Within rev-vdW-DF2, CaC12 in P6/mmm, No. 191 is found to have an E_form of -0.07 eV/atom.

Within PET-OMAD-S (machine-learned potential), Ga2SiSe in I-42d is found to have a stiffness matrix element C44 of 40.76 GPa, a Γ-point frequency of the computational cell's topmost phonon branch of 402.5 cm^-1, a ν_H of 0.271, a speed of sound (longitudinal, polycrystalline) of 4.773 km/s, a polycrystalline transverse sound velocity of 2.677 km/s and a θ_D^el of 312.5 K.

Within r2SCAN, La4YIn5 in P4/mmm, No. 123 is found to have an E_form of -0.64 eV/atom.

A Zn-for-Si substitution (Zn_Si) in Cu5Si2S7 in P1, No. 1 (1 of 4 replaced) was studied in PBEsol, where its density of electronic states g(E) within roughly 0.4 eV on either side of the Fermi level equals 0.478 states/eV per atom.

orthorhombic tungsten monoboride (100) (9.5-Å-thick slab) was studied in LDA, where its density of electronic states g(E) within roughly 0.2 eV on either side of the Fermi level equals 0.452 states/eV per atom.

LaCoNiGa5 in Imm2 was studied in PBEsol, where its cell volume per atom equals 16.5 Å3/atom.

NbCr2Se6 in C2/m was studied in PBEsol+DMFT, where its calculated energy band gap equals 0.00 eV.

A Si-for-As substitution (Si_As) in PtPd5As in P4/mmm, No. 123 (1 of 4 replaced) was studied in PBEsol, where its density of electronic states g(E) within roughly 0.4 eV on either side of the Fermi level equals 0.841 states/eV per atom.

A Co-for-Ge substitution (Co_Ge) in orthorhombic perovskite zinc metagermanate (1 of 8 replaced) was studied in PBEsol (remark: doubtful), where its calculated largest energy gap near the Fermi level equals 0.909 eV.

Within PET-MAD-S 1.6 (machine-learned potential), BZrN2Cl in I-4m2, No. 119 is found to have an E_form of -1.38 eV/atom.

Co4PtNi8 (100) in C2/m, No. 12 (7.8-Å-thick slab) was studied in HSE12s, where its density of electronic states g(E) within roughly 0.2 eV on either side of the Fermi level equals 0.221 states/eV per atom and its spin polarisation near the Fermi level equals 10.29 %.

A Mo-for-Ti substitution (Mo_Ti) (site 2 of 3) in Ti4Pt3 in R-3, No. 148 (1 of 16 replaced) was studied in HSE03, where its density of electronic states g(E) within roughly 0.4 eV on either side of the Fermi level equals 0.673 states/eV per atom.